SeI3(001) (C2/m, #12) by r²SCAN+rVV10 => E_surf 0.12 J/m^2
SrScGe (I4/mmm, #139), NM calculation by DFT (r2SCAN) => modulus of rigidity (G) 38.5 GPa, Young's modulus 90 GPa
Ti2CN (R-3m) by r²SCAN+DMFT at 600 K with a fixed double counting, paramagnetic => DMFT gap in the paramagnetic phase 0.0 eV, DMFT mass enhancement 1.10, Sommerfeld constant per formula unit calculated within DMFT 3.4 mJ/(mol K²), largest equal-time local moment along one axis in DMFT 1.46 Bohr magnetons, largest long-lived local moment along one axis in paramagnetic DMFT 0.10 Bohr magnetons
Sr2Mg(CO3)3(0001) (P31c, #159) by DFT (r2SCAN) (remark: perhaps lowered by a distortion) => E_surf 0.68 J/m^2
ordered ZnTe0.25Se0.75 (P-43m, #215) by HSEsol (remark: the crystal is unstable) => energy cost of selenium loss to the elemental solid 1.673 eV per Se atom
Cs2Te2 (Pbam, #55) by hybrid DFT (HSE06) => computed smallest direct band-gap energy Eg,dir 1.92 eV
MnCr2O8 (P-3, #147) by HSE06+D3 (remark: the magnetic order is undecided) => magnetic moment 0.27 μB/atom
chalcopyrite AgInS2 by DFT (r2SCAN) => modulus of rigidity (G) 15 GPa, Young's modulus 41 GPa
Ca2NI (P6_3/mmc, #194) by DFT (r2SCAN) => modulus of rigidity (G) 36 GPa, Young's modulus 89 GPa
cristobalite-type BAsO4 by hybrid DFT (HSE06) => computed band gap 6.86 eV
La2Rh2Sn(021) (C2/c, #15) by DFT (r2SCAN) => E_vac − EF 3.14 eV
clinoenstatite (MgSiO3) (P2_1/c, #14) by DFT (r2SCAN) => magnetic moment 0.00 μB/atom